Calculated properties

1. GaGeSb (space group P-3m1): HSE06 (remark: doubtful: it includes the strain energy of another functional's geometry) E_form -0.08 eV/atom